DFT results

Q: What does DFT-r2SCAN give for a neutral vacancy on the Si sublattice (V$_\text{Si}$) in a sheet of SiBiTe$_3$ (supercell size: 30 atoms) (remark: doubtful: the moment doesn't fit the electron count, so bands are partly filled on this k-mesh)?
A: The net μ$_{spin}$ per cell is 1 Bohr magnetons and the maximum local spin moment is 0.051 Bohr magnetons.